Computed values

compound, space group, theory, total magnetic moment per atom [Bohr magnetons per atom]
sodium manganese tantalum selenide Na2Mn2TaSe6, C2/m, r2SCAN, 0.00
Pd14PtIn, Amm2, r2SCAN, 0.26
Nb4VMo3, Pmmm, r2SCAN, 0.00
RePCl9, P-1, r2SCAN+rVV10, 0.00
La-Cu-In compound La6CuIn2, P-62m, r2SCAN, 0.00
Na2Mn2SiSe6, C2/m, r2SCAN, 0.73
potassium actinium ruthenium oxide KAc2RuO5, P4/mbm, r2SCAN, 0.00
scandium gallium silicide Sc4Ga3Si, Pmm2, r2SCAN, 0.07